Simulation summary

We ran DFT (r2SCAN) on an O atom (bonded to 1 Ga and 2 Zn; 3.93 Å from the defect) at an O vacancy holding two H (charge +2; as one H on metal and a hydroxyl; the missing O was bonded to 2 In and 1 Ga; nearest metals Ga at 1.9 Å, In at 2.0 Å, In at 2.3 Å, Ga at 3.3 Å and Zn at 3.6 Å) in amorphous phase of InGaZnO4 (3 K/ps quench) (remark: not checked against measurements; a learned potential made the glass; without the cell's charged background, about 0.2 eV higher per unit of positive charge; with the core hole its sign may differ) and found that its ΔEB(O 1s, initial state) with respect to the pristine-film O average is -0.14 eV and its initial-state contribution to the O 1s binding energy shift, referenced to the same atom with no defect present is 0.28 eV.

We ran PBE0-D3(BJ)//ωB97X-D3(BJ) on the gas-phase dissociative electron attachment e⁻ + CoCp2 → CoCp + Cp⁻ (remark: not checked against measurements; a ground state's spin is unsure) and found that its thermochemical threshold Eth(0 K) is 1.79 eV.

We ran HSE06 on r2SCAN geometries on an O atom (bonded to 2 In and 1 Ga; to 3 In and 1 Ga without the defect; 3.34 Å from the defect) at an O vacancy holding one H (charge -1; as H on metal; the missing O was bonded to 2 In and 1 Ga; nearest metals Ga at 1.9 Å, In at 2.2 Å, In at 2.5 Å, In at 3.5 Å and In at 3.7 Å) in amorphous InGaZnO_x (In/Ga/Zn molar ratio 3/1/1) (remark: such values missed their lab check; a learned potential made the glass; it may ionize in a larger cell; metals trap two of the electrons, and in HSE06 such forms are almost never as stable as charge +1) and found that its ¹⁷O NMR quadrupolar coupling parameter C_Q is 4.60 MHz.

When gaseous TiCl(NMe2)3 is calculated with PBE0-D3(BJ), the molecular dipole is 3.42 D, the HOMO eigenvalue is -6.52 eV, the calculated HOMO–LUMO gap is 5.70 eV, the zero-point correction is 647.8 kJ/mol, the S⦵(298 K) is 542 J/(mol K) and the harmonic wavenumber of the most intense infrared absorption is 2982 cm-1.